the gas-phase dissociative ionization e⁻ + Al(MeCp)Me2 → AlMe2 + MeCp⁺ + 2 e⁻
functional: r2SCAN-D4//ωB97X-D3(BJ)
remark: not checked against measurements; a ground state's spin is unsure
Eth (thermochemical, 0 K): 11.00 eV

dissociative electron attachment to gas-phase OCH2CF3 yielding O⁻ and CF3CH2, parent molecule: 2,2,2-trifluoroethoxyl radical
functional: PBE0-D3(BJ)//ωB97X-D3(BJ)
remark: not checked against measurements
Eth (thermochemical, 0 K): 2.55 eV

dissociative electron capture by gaseous PH(SiH3) to give P(SiH3)⁻ and atomic hydrogen
functional: B2GP-PLYP-D3(BJ)//ωB97X-D3(BJ)
remark: not checked against measurements
Eth (thermochemical, 0 K): 1.62 eV

the gas-phase dissociative ionization e⁻ + MnCl(CO) → Mn(CO)⁺ + Cl + 2 e⁻
functional: B2GP-PLYP-D3(BJ)//ωB97X-D3(BJ)
remark: not checked against measurements; spin-contaminated
Eth (thermochemical, 0 K): 10.53 eV